Simulation summary

* rhombohedral trifluorosulfonium tetrafluoroborate ((SF3)(BF4)) (No. 160): HSE06+D3 net magnetic moment μ 0.00 μB/atom
* tetragonal AgCu2VSe4 (No. 111): HSE06 theoretical minimum direct band gap 1.94 eV, theoretical Eg^SOC 1.59 eV